DFT results

* low-density amorphous InGaZnO4 (4.75 g/cm³), O atom (bonded to 2 Ga and 1 Zn; 3.76 Å from the defect) at interstitial H (charge -1; as a hydroxyl; nearest metals Zn at 2.5 Å, In at 2.7 Å, In at 2.7 Å, Ga at 2.9 Å and Ga at 3.6 Å): DFT (r2SCAN) (remark: not checked against measurements; a learned potential made the glass; it may ionize in a larger cell; metals trap two of the electrons, and in HSE06 such forms are almost never as stable as charge +1; without the cell's charged background, about 0.2 eV higher per unit of positive charge; with the core hole its sign may differ) initial-state O 1s core-level binding energy shift relative to the O average in the defect-free film 0.03 eV, O 1s BE shift (initial state only, same atom, defective minus pristine) -0.07 eV